With LAK on r2SCAN geometries, we obtain for an O atom (bonded to 1 In and 2 Ga; 2.31 Å from the defect) at an O vacancy (charge +2; the missing O was bonded to 1 In, 1 Ga and 1 Zn; nearest metals Zn at 2.0 Å, Ga at 2.3 Å, In at 2.5 Å, Ga at 3.1 Å and Ga at 3.3 Å) in amorphous-phase InGaZnO4 (remark: such values missed their lab check; a learned potential made the glass) a ¹⁷O C_Q of 5.45 MHz.